Computed values

Formula & Symmetry & Case & Functional & Conduction band minimum below the vacuum level [eV] \\
\hline
MgCdZnTe3 & P63mc & (10-10) surface, 7.7 Å film & DFT-PBEsol & 3.7 \\
TiGe & P63/mmc & (0001) surface, 7.6 Å film & DFT-PBEsol & 4.5 \\